## gaseous TeF2, name: tellurium difluoride
r²SCAN-D4//ωB97X-D3(BJ) results
remark: not checked against measurements
ionization energy without geometry relaxation: 9.13 eV
adiabatic IE: 9.08 eV
electron affinity (vertical): 0.83 eV
vertical detachment energy of the anion: 2.97 eV

## gaseous OsOF3, name: trifluorooxoosmium
B2GP-PLYP-D3(BJ)//ωB97X-D3(BJ) results
remark: not checked against measurements; spin-contaminated
ionization energy without geometry relaxation: 11.65 eV
vertical detachment energy of the anion: 3.89 eV

## gaseous TiCl3(NC4H8), name: trichloro(pyrrolidino)titanium
B2GP-PLYP-D3(BJ)//ωB97X-D3(BJ) results
remark: not checked against measurements
ionization energy without geometry relaxation: 9.17 eV
electron affinity (vertical): 1.23 eV
electron affinity (adiabatic): 1.81 eV
vertical detachment energy of the anion: 2.21 eV

## gaseous MoF2(OH), name: difluoro(hydroxo)molybdenum
CCSD(T)//ωB97X-D3(BJ) results
remark: not checked against measurements
ionization energy without geometry relaxation: 9.30 eV
adiabatic IE: 8.69 eV
electron affinity (vertical): 0.90 eV

## gaseous [TaCl5]2, name: tantalum pentachloride dimer
r²SCAN-D4//ωB97X-D3(BJ) results
remark: not checked against measurements
ionization energy without geometry relaxation: 10.02 eV
adiabatic IE: 9.59 eV
electron affinity (vertical): 2.91 eV
electron affinity (adiabatic): 3.07 eV
vertical detachment energy of the anion: 3.36 eV

## gaseous SiH2(NCO), name: dihydrido(isocyanato)silicon
r²SCAN-D4//ωB97X-D3(BJ) results
remark: not checked against measurements
ionization energy without geometry relaxation: 8.66 eV
adiabatic IE: 7.74 eV
electron affinity (vertical): 1.09 eV
electron affinity (adiabatic): 1.70 eV
vertical detachment energy of the anion: 2.32 eV

## gaseous ZrCl2(NH2), name: amidodichlorozirconium
r²SCAN-D4//ωB97X-D3(BJ) results
remark: not checked against measurements
ionization energy without geometry relaxation: 7.24 eV
adiabatic IE: 7.09 eV
electron affinity (vertical): 0.56 eV
electron affinity (adiabatic): 0.80 eV
vertical detachment energy of the anion: 1.03 eV

## gaseous InF3(NHMe2), name: (dimethylamine)trifluoroindium
r²SCAN-D4//ωB97X-D3(BJ) results
remark: not checked against measurements
ionization energy without geometry relaxation: 10.89 eV
IE_ad (cation made up of loosely associated fragments): 8.96 eV
electron affinity (adiabatic): 1.32 eV
vertical detachment energy of the anion: 2.49 eV

## gaseous GeOF2, name: difluorooxogermanium
CCSD(T)//ωB97X-D3(BJ) results
ionization energy without geometry relaxation: 12.09 eV

## gaseous NbO(NH2), name: amidooxoniobium
PBE0-D3(BJ)//ωB97X-D3(BJ) results
remark: not checked against measurements
ionization energy without geometry relaxation: 7.12 eV
adiabatic IE: 6.87 eV
electron affinity (vertical): 0.78 eV

## gaseous SiFCl2, name: dichlorofluorosilyl radical
B2GP-PLYP-D3(BJ)//ωB97X-D3(BJ) results
remark: not checked against measurements
ionization energy without geometry relaxation: 9.51 eV
electron affinity (vertical): 1.73 eV
vertical detachment energy of the anion: 3.60 eV

## gaseous RuCl2Br2, name: dibromodichlororuthenium
B2GP-PLYP-D3(BJ)//ωB97X-D3(BJ) results
remark: not checked against measurements
ionization energy without geometry relaxation: 8.95 eV
adiabatic IE: 8.95 eV
electron affinity (adiabatic): 3.71 eV
vertical detachment energy of the anion: 4.53 eV

## gaseous Me2NNH2, name: 1,1-dimethylhydrazine
PBE0-D3(BJ)//ωB97X-D3(BJ) results
ionization energy without geometry relaxation: 8.64 eV
adiabatic IE: 7.02 eV

## gaseous Ni(OH)2, name: dihydroxonickel
ωB97M-V//ωB97X-D3(BJ) results
remark: not checked against measurements
ionization energy without geometry relaxation: 10.58 eV
adiabatic IE: 10.25 eV
electron affinity (vertical): 1.36 eV
electron affinity (adiabatic): 1.62 eV
vertical detachment energy of the anion: 1.82 eV

## gaseous RuH3, name: ruthenium trihydride
PBE0-D3(BJ)//ωB97X-D3(BJ) results
remark: not checked against measurements
ionization energy without geometry relaxation: 8.84 eV
adiabatic ionization energy (rearranged cation): 7.73 eV
electron affinity (vertical): 0.83 eV

## gaseous Ir(acac)(CO), name: (acetylacetonato)(carbonyl)iridium
r²SCAN-D4//ωB97X-D3(BJ) results
remark: not checked against measurements
ionization energy without geometry relaxation: 7.55 eV
adiabatic IE: 7.49 eV
electron affinity (vertical): 1.31 eV
electron affinity (adiabatic): 1.68 eV

## gaseous Ti(MeCp)F3, name: trifluoro(methylcyclopentadienyl)titanium
B2GP-PLYP-D3(BJ)//ωB97X-D3(BJ) results
remark: not checked against measurements
ionization energy without geometry relaxation: 9.62 eV
adiabatic IE: 9.09 eV
electron affinity (vertical): 0.26 eV
electron affinity (adiabatic): 1.07 eV
vertical detachment energy of the anion: 1.60 eV

## gaseous MoCpH(CO)3, name: tricarbonyl(cyclopentadienyl)hydridomolybdenum
PBE0-D3(BJ)//ωB97X-D3(BJ) results
remark: not checked against measurements
ionization energy without geometry relaxation: 8.00 eV
adiabatic IE: 7.68 eV
AEA with rearrangement upon electron attachment: 0.48 eV
VDE of the rearranged anion: 1.81 eV

## gaseous SiI(OMe)3, name: iodotrimethoxysilane
B2GP-PLYP-D3(BJ)//ωB97X-D3(BJ) results
remark: not checked against measurements
ionization energy without geometry relaxation: 9.50 eV
adiabatic IE: 8.89 eV

## gaseous NiCl(OH), name: chloro(hydroxo)nickel
B2GP-PLYP-D3(BJ)//ωB97X-D3(BJ) results
remark: not checked against measurements; an electronic state is unsure
ionization energy without geometry relaxation: 11.30 eV

## gaseous RuF4, name: ruthenium tetrafluoride
r²SCAN-D4//ωB97X-D3(BJ) results
remark: not checked against measurements
ionization energy without geometry relaxation: 11.94 eV
electron affinity (vertical): 3.60 eV
electron affinity (adiabatic): 4.03 eV
vertical detachment energy of the anion: 4.10 eV

## gaseous TeO2Br2, name: dibromodioxotellurium
ωB97M-V//ωB97X-D3(BJ) results
remark: not checked against measurements
ionization energy without geometry relaxation: 11.32 eV
adiabatic IE: 10.66 eV
electron affinity (vertical): 2.53 eV
electron affinity (adiabatic): 3.75 eV
vertical detachment energy of the anion: 4.68 eV

## gaseous SiMe3(iBu), name: isobutyltrimethylsilane
PBE0-D3(BJ)//ωB97X-D3(BJ) results
remark: not checked against measurements
ionization energy without geometry relaxation: 9.48 eV
adiabatic IE: 8.55 eV

## gaseous InCl3(NMe3), name: trichloro(trimethylamine)indium
ωB97M-V//ωB97X-D3(BJ) results
remark: not checked against measurements
ionization energy without geometry relaxation: 10.80 eV
IE_ad (cation made up of loosely associated fragments): 8.95 eV
electron affinity (adiabatic): 1.31 eV
vertical detachment energy of the anion: 2.49 eV

## gaseous Y(NH2)2, name: diamidoyttrium
ωB97M-V//ωB97X-D3(BJ) results
remark: not checked against measurements
ionization energy without geometry relaxation: 5.48 eV
adiabatic IE: 5.41 eV
electron affinity (vertical): 0.69 eV
electron affinity (adiabatic): 0.76 eV
vertical detachment energy of the anion: 0.75 eV

## gaseous As(CF3), name: (trifluoromethyl)arsenic
r²SCAN-D4//ωB97X-D3(BJ) results
remark: not checked against measurements
ionization energy without geometry relaxation: 10.09 eV
adiabatic ionization energy (rearranged cation): 8.51 eV
electron affinity (vertical): 1.59 eV
electron affinity (adiabatic): 1.73 eV
vertical detachment energy of the anion: 1.82 eV

## gaseous SnH2(NH2)2, name: diamidodihydridotin
ωB97M-V//ωB97X-D3(BJ) results
remark: not checked against measurements
ionization energy without geometry relaxation: 9.14 eV
adiabatic IE: 8.52 eV

## gaseous ZrF3(OH), name: trifluoro(hydroxo)zirconium
B2GP-PLYP-D3(BJ)//ωB97X-D3(BJ) results
remark: not checked against measurements
ionization energy without geometry relaxation: 12.93 eV
adiabatic IE: 11.83 eV
electron affinity (adiabatic): 0.19 eV
vertical detachment energy of the anion: 1.41 eV

## gaseous IrCl2Br2, name: dibromodichloroiridium
r²SCAN-D4//ωB97X-D3(BJ) results
remark: not checked against measurements; a ground state's spin is unsure
ionization energy without geometry relaxation: 8.90 eV
adiabatic IE: 8.67 eV
electron affinity (vertical): 3.22 eV
electron affinity (adiabatic): 4.28 eV

## gaseous MoCpF2, name: (cyclopentadienyl)difluoromolybdenum
r²SCAN-D4//ωB97X-D3(BJ) results
remark: not checked against measurements; a ground state's spin is unsure
ionization energy without geometry relaxation: 7.54 eV
adiabatic IE: 6.93 eV
electron affinity (vertical): 0.93 eV
electron affinity (adiabatic): 1.22 eV

## gaseous PbI2, name: lead diiodide
CCSD(T)//ωB97X-D3(BJ) results
remark: not checked against measurements
ionization energy without geometry relaxation: 8.86 eV
adiabatic ionization energy (rearranged cation): 8.62 eV
electron affinity (adiabatic): 1.98 eV

## gaseous InCl(NMe3), name: chloro(trimethylamine)indium
CCSD(T)//ωB97X-D3(BJ) results
remark: not checked against measurements
ionization energy without geometry relaxation: 8.23 eV
adiabatic IE: 7.82 eV
electron affinity (adiabatic): 0.11 eV
vertical detachment energy of the anion: 0.24 eV